DFT results

crystal; space group; system; method; remark; result
a-In–Ga–Zn–O with cation ratio In:Ga:Zn = 2:1:2; -; "Zn atom (with a share of the trapped electrons; neighbours O at 1.89, 2.04 and 2.07 Å; nearest metal In at 2.56 Å; 2.62 Å from the defect) at interstitial H (charge -1; as a hydroxyl; nearest metals Zn at 2.6 Å, Zn at 2.7 Å, In at 2.7 Å, Ga at 3.0 Å and Zn at 3.2 Å)"; DFT (r2SCAN); "a learned potential made the glass; it may ionize in a larger cell; metals trap two of the electrons, and in HSE06 such forms are almost never as stable as charge +1; includes a lasting rearrangement of the glass"; gain of s electrons in the atom's sphere (relative to the same atom without the defect) 0.05
H at an interstitial site in amorphous Al-Sn-Zn oxide (Al:Sn:Zn = 1:2:4 at. ratio); -; Fermi level at the conduction band minimum, against ½H2; hybrid DFT (HSE06); "a learned potential made the glass; not checked against measurements; some of its traps are shallow in r2SCAN, and may ionise in a larger cell"; standard deviation over sites of the formation energy (charge -1) 0.39 eV
Ta2N; P-31m; S trapped at a vacancy of N, the lowest of the inequivalent N sites; r2SCAN+rVV10 on rescaled r2SCAN geometries; "not checked against measurements; the lowest interstitial has a host atom off its site, which may take a high barrier to reach; in the undisturbed crystal it would dissolve less, bind to vacancies more strongly and perhaps move faster"; "log10 of the vacancies per host atom needed to trap half of the S (100 °C) -36.3; log10 of the vacancies per host atom needed to trap half of the S (400 °C) -20.2; log10 of the vacancies per host atom needed to trap half of the S (800 °C) -12.7"
amorphous In-Ga-Zn oxide (In:Ga:Zn = 2:3:1); -; "O atom (bonded to 1 In and 2 Ga; 3.74 Å from the defect) at interstitial H (charge -1; as H on metal; nearest metals In at 2.0 Å, In at 2.0 Å, Ga at 2.6 Å, Zn at 3.2 Å and In at 3.3 Å)"; DFT (r2SCAN); "not checked against measurements; a learned potential made the glass; usually not the lowest form at this charge; without the cell's charged background, about 0.2 eV higher per unit of positive charge; with the core hole its sign may differ"; "initial-state O 1s binding-energy shift (relative to its element's mean in the defect-free film) 0.47 eV; initial-state O 1s binding-energy shift (relative to the same atom without the defect) 0.20 eV"
HCO adsorbed on Ru(10-15) precovered with 1.2 dmpd per nm²; -; 1.69 nm² cell, dmpd: 2,4-dimethylpentadienyl; rev-vdW-DF2; -; "net Bader charge on the adsorbate -0.85 e; work function change on adsorption -0.02 eV; highest harmonic wavenumber of the adsorbate 1926 cm-1"
the first transition state in the aqueous cleavage of the Si-Si bond of SiH(OH)2-SiH3 (a cluster model of silicon) by water (helped by NH3); -; "3 further explicit waters, etchant at 1 mol/L, associative path; at this point: Si-O forms"; ωB97M-V/SMD//B3LYP-D4; -; "Si-Si Wiberg bond order (bond to the leaving group) 0.93; intrinsic atomic orbital charge on the central Si 1.21 e; intrinsic atomic orbital charge on the leaving Si 0.33 e; Si-O Wiberg bond order (forming bond) 0.18"
B–O bond scission by F⁻(aq) in the B(OH)2–OSi(OH)3 cluster model of borosilicate glass; -; 2 further explicit waters, etchant at 1 mol/L, associative path; LC-ωPBE-D3(BJ)/SMD//B3LYP-D4; this method missed its lab check; "Gibbs energy of the reactant complex relative to the separated reactants (25 °C) -5.1 kJ/mol; Gibbs energy of the first transition state relative to the separated reactants (B-F forms, 25 °C) 24.7 kJ/mol; Gibbs energy of the intermediate relative to the separated reactants (adduct, 25 °C) -8.5 kJ/mol; Gibbs energy of the second transition state relative to the separated reactants (B-O breaks, 25 °C) 69.1 kJ/mol; Gibbs energy of the product complex relative to the separated reactants (25 °C) -4.7 kJ/mol"
GaN (gallium nitride); -; substitutional Ta on the Ga site (Ta_Ga), charge +1, spin 1/2, about Cs symmetry, nucleus: Ta with 4 N at 1.98 to 2.05 Å, part of the defect and with the most spin; hybrid DFT (HSE06); "transition-metal guests' couplings missed their lab check; the orbital term is left out, and may be large; the isotropic part lacks core polarization; in a test radical the isotropic part was over 25% off the all-electron value"; axial ¹⁸¹Ta hyperfine coupling b (A∥ = a + 2b) 58.6 MHz
amorphous GaZnO_x (Ga/Zn = 1/5); -; "O atom (bonded to 1 Ga and 2 Zn; 2.74 Å from the defect) at an O vacancy holding one H (charge -1; as H on metal; the missing O was bonded to 4 Zn; nearest metals Zn at 1.6 Å, Zn at 1.8 Å, Zn at 2.1 Å, Zn at 2.3 Å and Zn at 3.1 Å)"; DFT (r2SCAN); "not checked against measurements; a learned potential made the glass; it may ionize in a larger cell; metals trap two of the electrons, and in HSE06 such forms are almost never as stable as charge +1; without the cell's charged background, about 0.2 eV higher per unit of positive charge; with the core hole its sign may differ"; "initial-state O 1s binding-energy shift (relative to its element's mean in the defect-free film) -0.35 eV; initial-state O 1s binding-energy shift (relative to the same atom without the defect) -0.14 eV"
tetragonal (P42/nmc) HfO2:Eu with Eu at a cation-site fraction of 18.8% and compensating V_O at an O-site fraction of 4.69%; -; stress-free, one quasi-random Hf26Eu6O61 cell; r2SCAN+rVV10; "not checked against measurements; the tetragonal cell is distorted, and is tetragonal only on average; the atoms moved further after the cell was relaxed, which leaves some stress; nearer to cubic than to tetragonal"; mean optical permittivity 4.62
Mn substituting for Mo at the tetragonal MoSi2(110)/Ti-terminated TiN(111) coincidence interface; -; substituting on the most compressed Mo site, one solute atom per 0.71 nm², matched at 4:9 surface cells, rotated by 0.1°, TiN strained by 0.9% and 0.6%; DFT (r2SCAN); "not checked against measurements; an idealized interface, with no sites tried inside the TiN"; segregation energy from a substitutional site in bulk MoSi2 (negative if bound) -0.15 eV
amorphous InZnO_x (In/Zn = 1/3); -; "O atom (bonded to 3 In; to 3 In and 1 Zn without the defect; 3.76 Å from the defect) at an O vacancy holding two H (charge +2; as one H on metal and a hydroxyl; the missing O was bonded to 1 In and 3 Zn; nearest metals In at 1.9 Å, Zn at 2.2 Å, Zn at 2.2 Å, Zn at 2.3 Å and In at 3.3 Å)"; DFT (r2SCAN); "such values missed their lab check; a learned potential made the glass"; "quadrupole coupling C_Q of ¹⁷O 5.83 MHz; field-gradient asymmetry η 0.75"
Al2SbAs; P-4m2; Ga on Al's site, an ordered alloy; DD-RSH-CAM; -; "distance from the Ga atom to its nearest neighbour, As (charge 0) 2.51 Å; displacement of the Ga atom from the lattice site (charge 0) 0.02 Å"
wurtzite AlN; P63mc; C on N's site next to Sc on Al's site, charge +3; DFT (r2SCAN); "such values missed their lab check, which had only other elements; an unsure alignment"; "initial-state Al 2p binding-energy shift from the perfect crystal (one atom 2.3 Å from the defect's centre) 1.14 eV; initial-state Al 2p binding-energy shift from the perfect crystal (one atom 2.5 Å from the defect's centre) 1.72 eV; initial-state Al 2p binding-energy shift from the perfect crystal (one atom 2.7 Å from the defect's centre) 2.02 eV; initial-state Al 2p binding-energy shift from the perfect crystal (one atom 3.5 Å from the defect's centre) 1.74 eV; initial-state Al 2p binding-energy shift from the perfect crystal (one atom 3.9 Å from the defect's centre) 1.62 eV; initial-state Al 2p binding-energy shift from the perfect crystal (one atom 5.3 Å from the defect's centre) 1.75 eV"
polar orthorhombic (Pca21) Hf0.5Zr0.5O2 with Lu on 6.25% of the cation sites and compensating vacancies on 1.56% of the O sites; -; (111) film at 0% biaxial strain, one quasi-random Hf15Zr15Lu2O63 cell, lowest unconstrained path found for polarization reversal in 32 formula units; r2SCAN+rVV10; "not checked against measurements; its saddle is one of uniform reversal"; switching barrier 42.7 meV per formula unit
cluster of 3 Mg atoms on Al(111); -; lowest form found, unreacted with the surface; DFT-PBEsol; "the same calculation in r2SCAN+rVV10 missed its lab check; a much lower form may have been missed; the program warned about an electronic state"; "binding energy per atom against isolated adatoms (positive if bound) 0.23 eV; energy to detach one atom as an isolated adatom 0.42 eV; energy per atom relative to the bulk metal 0.29 eV; binding energy per atom against free atoms (positive if bound) 1.43 eV"
(100)-oriented HfF4 surface; -; ligand transfer F* + Ga(CH3)3 → CH3* + GaF(CH3)2, which hands CH3 to a top Hf atom (originally bonded to 6 F), 1.52 nm² cell; rev-vdW-DF2//r2SCAN+rVV10; not checked against measurements; "energy of the most strongly bound state found (relative to the separated reactants) -0.93 eV; reaction energy (from the most strongly bound state found to the separated products) 1.87 eV"
Si3N4 (amorphous, surface NH2: 4.3 nm⁻², surface NH: 4.3 nm⁻²); -; "band of the rock of CH3 bonded to N (the 4th highest in wavenumber of 4 such; 5 modes per cell) at the reacting site after the step N-H* + Hf(NMe2)4 → N-Hf(NMe2)3* + HNMe2, 1.2 nm² cell"; r2SCAN+rVV10; "such values missed their lab check in r2SCAN+rVV10; one small patch, and a learned potential made the glass; the product may have lower forms"; "harmonic wavenumber (intensity-weighted mean) 1093 cm-1; harmonic wavenumber with D in place of H 836 cm-1"
AlTi2C; P63/mmc; Sc diffusing by the vacancy mechanism, on Al's site, paired with a vacancy of Al; PBEsol on r2SCAN geometries; "the same calculation in r2SCAN missed its lab check; a structure wasn't relaxed in its final electronic state"; activation energy of diffusion at a fixed vacancy concentration 0.98 eV
[TiCl5(H2O)]2- in aqueous media; -; octahedral, doublet; ωB97M-V/SMD//B3LYP-D4 with no outer waters; -; "HOMO energy -7.888 eV; LUMO energy (may be a diffuse state) 0.627 eV; continuum solvation energy -720.7 kJ/mol; dipole moment (about the center of mass) 7.91 D"
interstitial fluorine in amorphous indium zinc oxide (In:Zn = 5:1); -; mean over 5 sites with 3 In around the defect's anion, Fermi level at the conduction band minimum, against ½F2; hybrid DFT (HSE06); "a learned potential made the glass; not checked against measurements"; formation energy (charge -1) -2.87 eV
reaction Mo(CH3C(O)CC(CH3)O)(acac)* → Mo(acac)* + CH3C(O)CC(CH3)O* on Mo(110) precovered with 11.4 O per nm²; -; 1.75 nm² cell, acac: acetylacetonate; r2SCAN+rVV10//rev-vdW-DF2; "the same calculation in rev-vdW-DF2 missed its lab check on clean surfaces' barriers; the layer has a lower arrangement that the search missed; the layer rearranges into a higher form than its reference, and a lower one may exist; the barrier may be too low, as DFT didn't follow the whole path"; reverse activation barrier from the separately adsorbed products 3.03 eV
amorphous phase of GeS2; -; reaction S-S + H2 → S-H + H-S of one molecule with one S-S bond, at one 2.05 Å bond picked for a low transition state and as typical, with the attacked S bonded to 1 S and 1 Ge, and the leaving S to 1 S and 1 Ge at an angle of 100° to the bond; r2SCAN+rVV10; "barely checked against measurements; a learned potential made the glass; other bonds change too; probably about 0.2 eV too low, to judge by coupled cluster on molecules; includes a lasting rearrangement of the glass"; transition-state energy (relative to the free gas and the empty glass) 2.11 eV
4H-silicon carbide; -; substitutional vanadium on the Si site complexed with substitutional F on the C site, 4H polytype, charge +2, C1 symmetry, atom: the defect's F, with 2 Si and 1 V as neighbours; HSE06 at r2SCAN's lattice; -; single-atom (Einstein) wavenumber (stiffest axis, with all other atoms held) 382 cm-1